DFT results

compound & symmetry & method & cohesive energy by diffusion Monte Carlo [eV per atom] \\
\hline
BaBOF3 & P21/c & diffusion Monte Carlo on cohesion (with LDA's fixed nodes) & 5.76 \\